Calculated properties

gaseous Pt(MeCp)HMe2⁻, doublet, rearranged, anion of: hydridodimethyl(methylcyclopentadienyl)platinum; ωB97X-D3(BJ); stockholder (Hirshfeld) charge on Pt 0.21 e; net Hirshfeld spin population at the Pt site 0.26